Simulation summary

At the DFT-r2SCAN level, Au1 Cu1 La2 in Pmc2_1, no. 26 shows a volume of 26.4 Å³/atom.
At the r²SCAN-L level, I6 In2 La1 Na1 in R3, no. 146 (-4.5% uniaxial strain along [0001], other dimensions held) shows a hole mass (harmonic mean over directions) of 1.651 m_e.
At the DFT-HSE06 level, FeCuC5N6O in I4mm shows a volume of 19.9 Å³/atom.
At the DFT-r2SCAN level, Al1 In2 Mn1 O6 in R3, no. 146 shows a density of 6.279 g/cm³, a mean distance to the nearest neighbour of 1.971 Å, a lattice constant a of 5.224 Å, a lattice constant c of 13.68 Å and a mean distance from the Mn site to its 6 nearest neighbours of 2.044 Å.
At the DFT (LDA) level, Ca1 Fe1 Ir1 P2 in I-4m2, no. 119 shows a volume of 14.4 Å³/atom.
According to OFR2, Fe1 Nb2 Zn1 in P4/mmm, no. 123 has an energy of formation of 0.01 eV/atom.
According to WC, Pd1 V5 in C2/m, no. 12 (-2.25% biaxial strain in the (001) plane) has a density of states within about 0.2 eV of the Fermi level of 0.897 states/eV per atom.
At the DFT-PBEsol level, Sn2Te2Se in Cmc21 (on the lattice of Ge2Te2Se) shows a calculated band gap of 0.00 eV.
At the HSE06+D3(BJ) level, CH7P7O4 in Pc, no. 7 (at 3 GPa) shows a calculated band gap of 1.80 eV.
At the DFT-r2SCAN level, HfZr2Pd4As4 in Pm (+2.25% uniaxial strain along [001]) (remark: doubtful: the average over energy may be far from the value at the Fermi level itself, and can even change the other way) shows a density of states within about 0.4 eV of the Fermi level of 0.208 states/eV per atom.
According to r²SCAN+rVV10, GeSnO2Cl2 in P4mm has an energy of formation of -1.12 eV/atom.
According to DFT (LDA), Mn1 Sc2 Zn1 in Cmmm, no. 65 (spins 120° spiral) has a net moment of 0.00 μB/atom.